Within RPBE, the (321) surface of tetragonal ordered In0.75Ga0.25Te (space group I-42m, #121) is found to have a surface energy per unit area of 0.07 J/m^2. Within r2SCAN+rVV10, delafossite copper aluminum oxide (space group R-3m, #166) (remark: no self-trapped carrier was found) is found to have a stabilisation energy of the self-trapped hole relative to the delocalised hole of 0.00 eV. Within r²SCAN, the (211) surface of V6CoIr (space group Pm-3) is found to have a surface energy per unit area of 3.10 J/m^2. Within r2SCAN+rVV10, perovskite LuNdO3 is found to have a bulk modulus B of 164 GPa. Fr3Sb2Cl9 (space group Pnma) was studied in r2SCAN+rVV10, where its formation energy equals -1.70 eV atom⁻¹. monoclinic Cs2CO3 (cesium carbonate) (space group P21/c, #14) was studied in HSE06, where its calculated energy gap equals 5.29 eV. monoclinic Na2Ni3O5 (space group C2/m, #12) was studied in r2SCAN+U (remark: the magnetic order is undecided), where its net magnetic moment μ equals 0.00 μ_B/atom. V(SH)S (space group P21/m) was studied in r²SCAN (remark: the magnetic order is undecided), where its largest atom-resolved magnetic moment equals 1.71 Bohr magnetons, its spontaneous magnetization equals 0.00 T and its energy advantage of parallel spin alignment over the best alternative arrangement equals -1 meV per magnetic atom. orthorhombic CCoLa2 (space group Immm, #71) was studied in r2SCAN+rVV10, where its formation energy equals -0.17 eV atom⁻¹. H in an interstitial position in rhombohedral GeI2 (germanium diiodide) (space group R-3m, #166) was studied in the study of a defect in HSE06 (with r2SCAN+rVV10's lattice and size correction), where its EC − ED (HSE06) equals 1.39 eV, its EA − E_VBM of the defect (HSE06) equals 1.19 eV, its ionisation energy of the defect's deepest level with respect to the nearer band edge (HSE06) equals 1.19 eV and its HSE06 formation energy of H_i⁺ at the VBM (H2 gas reference) equals 0.80 eV. triclinic As12Be8P4Si7W (space group P1, #1) was studied in r²SCAN (remark: the magnetic order is undecided), where its net magnetic moment μ equals 0.06 μ_B/atom. Within r2SCAN+rVV10, orthorhombic ordered CdTe0.8S0.2 (space group Imm2, #44) is found to have a net magnetic moment μ of 0.00 μ_B/atom. Within r2SCAN+U+rVV10, tetragonal Ba3O5V (space group I4/mcm, #140) is found to have a bulk modulus B of 82 GPa. 3R-niobium diselenide was studied in r2SCAN+rVV10, where its density equals 6.17 g/cm³, its energy above the convex hull of competing phases equals -47 meV/atom, its cohesive energy equals 5.07 eV atom⁻¹ and its total DOS at the Fermi energy equals 0.36 per eV per atom. As measured, NbSe2 (P63/mmc) has a density of 6.3 g/cm³. The (10-10) surface of MAX-phase Cr2GaN was studied in r²SCAN, where its electron work function equals 4.15 eV. orthorhombic Al4Y3 (space group Cmcm, #63) was studied in r²SCAN, where its formation energy equals -0.47 eV atom⁻¹. tetragonal HfSiO4 (hafnium silicate) (space group I41/amd, #141) was studied in DD-RSH-CAM with spin-orbit coupling, where its calculated minimum direct energy gap less the fundamental gap with the dielectric-dependent range-separated hybrid DD-RSH-CAM equals 0.41 eV. The (102) surface of tetragonal Cs5IP2 (space group I4/mcm, #140) was studied in r2SCAN+rVV10, where its surface energy per unit area equals 0.27 J/m^2. triclinic F36MnMo3O4Sb4 (space group P1, #1) was studied in r2SCAN+U+rVV10, where its bulk modulus B equals 17 GPa. Ti6Al7 (space group R-3m) was studied in GGA-PBEsol, where its formation energy equals -0.35 eV atom⁻¹. Within GW (G0W0 from r2SCAN), trigonal P2Pt3S8 (space group P-3m1, #164) (start: r²SCAN) is found to have a calculated energy gap of 3.28 eV. Within r²SCAN, tetragonal BaIn6 (space group I4/mmm, #139) is found to have a volume of 29.5 Å³/atom. hexagonal Mo15S19 (space group P63/m, #176) was studied in r²SCAN, where its density equals 4.81 g/cm³, its energy above the convex hull of competing phases equals 73 meV/atom, its cohesive energy equals 4.88 eV atom⁻¹ and its total DOS at the Fermi energy equals 0.52 per eV per atom. Within r²SCAN, cubic NbRh3 (space group Pm-3m, #221) is found to have a density of 11.53 g/cm³, an energy above the convex hull of competing phases of 7 meV/atom, a cohesive energy of 6.24 eV atom⁻¹ and a total DOS at the Fermi energy of 0.50 per eV per atom. The (110) surface of orthorhombic In9Ir4Nd11 (space group Cmmm, #65) was studied in r²SCAN, where its surface energy per unit area equals 0.92 J/m^2. tetragonal ordered Ge0.5Si0.5S2 (space group I-4, #82) was studied in r²SCAN, where its bulk modulus B equals 27 GPa. tetragonal F8HfHgLi2 (space group I-4, #82) was studied in r²SCAN, where its density equals 6.49 g/cm³, its energy above the convex hull of competing phases equals -5 meV/atom and its cohesive energy equals 4.61 eV atom⁻¹. The (100) surface of Gd3InN (space group Pm-3m) was studied in RPBE, where its Ead of N using RPBE equals -1.90 eV. Within HSE06, Cu2CdSiSe4 (space group Pmn21) is found to have a valence band complexity factor Nv*K* from HSE06 of 0.9, a mh* in the lightest direction (HSE06) of 0.41 mₑ, a largest eigenvalue of the HSE06 hole effective mass tensor of 1.37 mₑ, a smallest HSE06-calculated vertical energy distance from the hole band to the next band near the VB edge of 0.05 eV, an assured HSE06 complexity factor for holes of 0.9 and an assured hole density-of-states effective mass (HSE06) of 0.70 mₑ. rhombohedral F6MgPt (space group R-3, #148) was studied in r²SCAN, where its shear modulus G equals 30 GPa and its Young's modulus (Y) equals 71 GPa. tetragonal AgIn5Te8 (space group P-42m, #111) was studied in DD-r2SCANH with spin-orbit coupling, where its offset of the lowest direct gap above the band gap computed with DD-r²SCANH equals 0.00 eV. Within r2SCAN+rVV10, a neutral vacant Ag site in cubic Ag3NbTe4 (space group P-43m, #215) is found to have a total magnetic moment change ΔM upon vacancy formation of 0.00 Bohr magnetons.